rhombohedral Cd₄MgS₅ (space group R3m, no. 160) was studied in WC (remark: doubtful: it includes the strain energy of another functional's geometry), where its formation energy from the elements equals -0.80 eV atom⁻¹.
Within GAM, Na3SeF (space group Pm-3m) is found to have a formation energy from the elements of -1.56 eV atom⁻¹.
Within DFT-r2SCAN, MoGaO4 (space group I41md) is found to have a formation energy from the elements of -2.03 eV atom⁻¹.
tetragonal Ta₄Au (space group I4/m, no. 87) was studied in MACE-MPA-0 (machine-learned potential), where its formation energy from the elements equals 0.00 eV atom⁻¹.
rhombohedral Ga₂Al₅P₄Sb₃ (space group R3m, no. 160) was studied in DFT-PBEsol, where its formation energy from the elements equals -0.28 eV atom⁻¹.
Within DFT-r2SCAN, trigonal TiWSeTe₃ (space group P3m1, no. 156) (remark: doubtful: it includes the strain energy of another functional's geometry) is found to have a formation energy from the elements of -0.47 eV atom⁻¹.
monoclinic InGaAl₄N₃P₃ (space group Cm, no. 8) was studied in PET-MAD-S 1.6 (machine-learned potential), where its formation energy from the elements equals -0.72 eV atom⁻¹.
Within PET-OMat-S (machine-learned potential), orthorhombic NbW₂VC₄ (space group Cmm2, no. 35) is found to have a formation energy from the elements of -0.18 eV atom⁻¹.
Within PET-MAD-S 1.6 (machine-learned potential), Ba2Au (space group Cmce) is found to have a formation energy from the elements of -0.54 eV atom⁻¹.
Within DFT-r2SCAN, monoclinic TlSbCl₆ (space group C2/m, no. 12) is found to have a formation energy from the elements of -0.97 eV atom⁻¹.
hexagonal Y₂AuZnSi₂ (space group P-6m2, no. 187) was studied in DFT (LDA), where its formation energy from the elements equals -0.80 eV atom⁻¹.
rhombohedral Ti₂GaN (space group R3m, no. 160) was studied in DFT-HSE06, where its formation energy from the elements equals -1.28 eV atom⁻¹.
Within PBEsol+SOC, tetragonal ScPt₂Zn (space group P4/mmm, no. 123) is found to have a formation energy from the elements of -0.91 eV atom⁻¹.
Within rVV10, trigonal Sn₂SiS₃Se₃ (space group P3m1, no. 156) is found to have a formation energy from the elements of -0.33 eV atom⁻¹.
monoclinic Al₆C₃TeS₂ (space group C2, no. 5) was studied in DFT-r2SCAN, where its formation energy from the elements equals -0.49 eV atom⁻¹.
Within DFT-HSE06, RuRh3Al4 (space group P4/mmm) is found to have a formation energy from the elements of -1.28 eV atom⁻¹.
orthorhombic VWNbC₃ (space group Imm2, no. 44) was studied in DFT (LDA) (remark: doubtful: it includes the strain energy of another functional's geometry), where its formation energy from the elements equals -0.32 eV atom⁻¹.
Na2CdSbH (space group P4/mmm) was studied in DFT-PBEsol, where its formation energy from the elements equals -0.19 eV atom⁻¹.
trigonal NiAuSn₂ (space group P-3m1, no. 164) was studied in DFT-PBEsol, where its formation energy from the elements equals -0.28 eV atom⁻¹.
tetragonal HgZn₄STe₄ (space group I-4, no. 82) was studied in DFT-HSE06, where its formation energy from the elements equals -0.59 eV atom⁻¹.
Within DFT (LDA), In5P2As2Sb (space group I-4m2) is found to have a formation energy from the elements of -0.16 eV atom⁻¹.
GaAl3BP5 (space group R3m) was studied in r2SCAN+SOC (remark: doubtful: it includes the strain energy of another functional's geometry), where its formation energy from the elements equals -0.49 eV atom⁻¹.
Within TPSS, tetragonal IrRh₂Pt (space group I-4m2, no. 119) (remark: doubtful: it includes the strain energy of another functional's geometry) is found to have a formation energy from the elements of 0.00 eV atom⁻¹.
Sc2InN3 (space group Cmcm) was studied in DFT-r2SCAN, where its formation energy from the elements equals -1.40 eV atom⁻¹.